First-principles data

| Formula | Space group | System | Method | Result |
|---|---|---|---|---|
| orthorhombic ordered VW$_{0.5}$Mo$_{0.5}$Te$_4$ | Pmm2 | +1.5% biaxial strain in the (010) plane | rev-vdW-DF2 | longest Te–X distance (X = first-shell neighbor) 2.752 Å; strain perpendicular to the (010) plane -0.840 % |
| Ca4Nb2O9 | P-3m1 | - | SevenNet-l3i5 (machine-learned potential) | E$_f$ -2.76 eV/atom |